* S8SiSn3, neutral Si on the Sn site (site 1 of 2) in a sheet, 24-atom cell: LDA EA 5.70 eV